When an O atom (bonded to 2 Ga and 1 Zn; 2.62 Å from the defect) at interstitial H (charge -1; as H on metal; nearest metals Ga at 1.7 Å, Ga at 2.0 Å, Zn at 2.9 Å, Ga at 2.9 Å and Ga at 3.4 Å) in amorphous InGaZnO4 with a low mass density of 5.53 g cm⁻³ is calculated with DFT-r2SCAN (remark: such values missed their lab check; a learned potential made the glass; usually not the lowest form at this charge; includes a lasting rearrangement of the glass), the ¹⁷O C_Q is 4.73 MHz and the EFG asymmetry parameter η is 0.59.